Compound	Space group	System	Theory	Energy of formation [eV per atom]	measured
Ba2MnF7	P21/c	-	r2SCAN+U	-3.62	-
MnBr2	R3m	-	r2SCAN+U+rVV10	-1.22	MnBr2 (P-3m1): formation enthalpy -91 kcal/mol (298 K)
Ba2SrPb2Sn4	C2/m	-	r2SCAN+rVV10	-0.66	-
trigonal Ca2CuIn	P-3m1	-	DFT (r2SCAN)	-0.32	-
SnSb2Se3S	Pmc21	-	r2SCAN+rVV10	-0.34	-
B5AsN4	P21/c	-	r2SCAN+rVV10	-1.06	-
orthorhombic HfAl3Si	Pmmm	-	DFT (r2SCAN)	-0.32	-
monoclinic WCuSi	P2/c	-	DFT (r2SCAN)	-0.10	-
rhombohedral Li5N	R-3m	-	DFT (r2SCAN)	-0.26	-
rhombohedral CuTiS2	R3m	treated as non-magnetic	r2SCAN+rVV10	-1.13	-
MgMo2Se7	P21	-	r2SCAN+rVV10	-0.70	-
hexagonal Ti3CrCo4Si4	P-62m	-	DFT (r2SCAN)	-0.62	-
orthorhombic La2Th2Pu	Immm	-	r2SCAN+rVV10	0.04	-
monoclinic FeTiSnO6	P2_1	-	r2SCAN+U+rVV10	-2.16	-
YPO4	Cmcm	-	DFT (r2SCAN)	-3.20	-
Cu3GeSi2O9	P-1	-	r2SCAN+U	-1.92	-